TM predicts that a Ce atom occupying a vanadium lattice site (Ce_V) in palmierite-type Sr3V2O8 (1 of 4 replaced) (remark: doubtful: the moment doesn't fit the electron count, so bands are partly filled on this k-mesh) has a net μ_spin per cell of 0.875 μ_B and a highest spin moment of any atom of 0.199 μ_B. BEEF-vdW predicts that Zr substituting for Sr in cubic SrTiO3 [Pm-3m] (1 in 8) (remark: doubtful: the moment doesn't fit the electron count, so bands are partly filled on this k-mesh) has a net μ_spin per cell of 0.666 μ_B and a highest spin moment of any atom of 0.399 μ_B. TASK predicts that a (11-20) slab of SrAg2Te2 (strontium silver telluride) [P-3m1] (t_film = 13.9 Å) has an ionization energy of 4.4 eV. GGA-PBEsol predicts that a (100) slab of NiBi4 intermetallic [P4/nbm] (t_film = 6.5 Å) has a mean density of states in a window of roughly ±0.2 eV centred on EF of 0.622 states/eV per atom. WC predicts that a (010) slab of Ba3Cu2O5 (barium copper oxide) [Immm] (t_film = 4.0 Å) has a conduction band minimum below the vacuum level of 2.8 eV. DFT-LDA gives a (110) slab of Mg4Ga2N (magnesium gallium nitride) [I4_1/amd] (t_film = 7.5 Å) a WF of 3.8 eV. MS0 predicts that a (0001) slab of Ca4Ga2Al intermetallic [R-3m] (t_film = 16.7 Å) has a WF of 2.4 eV. TPSS predicts that a sheet of Ge2Bi2S5 [P-3m1] (1 layer) (remark: doubtful: it includes the strain energy of another functional's geometry) has a formation enthalpy of -0.3 eV/atom. HSE06 hybrid DFT predicts that the (10-10) surface of Y2ScGa6 [P6/mmm] (12.7 Å film) has a WF of 4.2 eV. r2SCAN meta-GGA gives Nb3CAs [Cmcm] an atomic volume of 15 Å3/atom. DFT-LDA gives a (11-20) slab of HgZnS2 (mercury zinc sulfide) [R3m] (t_film = 4.0 Å) (remark: doubtful: it includes the strain energy of another functional's geometry) a surface energy σ of 0.4 J/m2. r2SCAN meta-GGA predicts that Ba2MgAu6Si (barium magnesium gold silicide) [R-3m] (remark: doubtful) has a mean density of states in a window of roughly ±0.2 eV centred on EF of 0.342 states/eV per atom. r2SCAN meta-GGA gives the neutral Sc vacancy (V_Sc) in Sc2Co3Si (scandium cobalt silicide) [P6_3/mmc] (36-atom supercell) a mean density of states in a window of roughly ±0.4 eV centred on EF of 1.014 states/eV per atom. DFT-LDA predicts that Pt substituting for Pd in a sheet of FePd2O6 (1 in 8) (remark: doubtful: it includes the strain energy of another functional's geometry) has a substitution energy E_sub of -0.2 eV. PET-OMat-S (machine-learned potential) predicts that Ir4CuGa3 [I4/mmm] has a VRH shear modulus G of 87.11 GPa, a Hill-averaged Young's modulus of 230.8 GPa, a C11 of 341.7 GPa, a C12 of 147.4 GPa, a C13 of 169.1 GPa and a C33 of 319.6 GPa. rVV10 predicts that WMo2VSe8 (tungsten molybdenum vanadium selenide) [Pmm2] has a mean density of states in a window of roughly ±0.4 eV centred on EF of 0.382 states/eV per atom. GGA-PBEsol gives Ti2RuRh intermetallic [Fm-3m] a mean density of states in a window of roughly ±0.2 eV centred on EF of 0.913 states/eV per atom and a mean magnitude of the group velocity on the Fermi surface of 3.294 10⁵ m/s. GGA-PBEsol predicts that FrMnBr3 (francium manganese bromide) [P6_3/mmc] (remark: not the ground state) has a compression modulus of 15 GPa. optPBE-vdW gives Cu substituting for Mn in MnRh2Ga [Fm-3m] (1 in 8) a mean density of states in a window of roughly ±0.4 eV centred on EF of 0.645 states/eV per atom, a spin polarization P close to the Fermi level of 59.86 %, a net μ_spin per cell of 29.38 μ_B and a highest spin moment of any atom of 3.503 μ_B. r2SCAN meta-GGA gives the (110) surface of CsPdBr3 [C2/c] (12.7 Å film) an ionization energy of 5.3 eV. revPBE0 predicts that a H atom occupying an O lattice site (H_O) (site 1 of 6) in Y4Zr3O12 (yttrium zirconium oxide) [P-1] (1 of 24 replaced) has a calculated largest gap near EF of 4.091 eV, a calculated occupied-unoccupied gap of 2.249 eV, a net μ_spin per cell of 1 μ_B and a highest spin moment of any atom of 0.228 μ_B. HSE06 hybrid DFT gives CsZnAgS2 (cesium zinc silver sulfide) [Cmme] an onset energy of strong light absorption (abs. coeff. 10/μm) of 4.020 eV, a reflectance (589 nm) of 13.66 %, a real refractive index (589 nm) of 2.172, an extinction coefficient at 589 nm of 0.000, a real refractive index (193 nm) of 2.156 and an extinction coefficient at 193 nm of 1.469. MACE-MPA-0 (machine-learned potential) gives RhCo intermetallic [C2/m] an atomic volume of 13 Å3/atom. AM05 predicts that a Zr atom occupying an Ag lattice site (Zr_Ag) in chalcopyrite AgInS2 (1 of 10 replaced) (remark: doubtful: it includes the strain energy of another functional's geometry) has a substitution energy E_sub of 0.2 eV.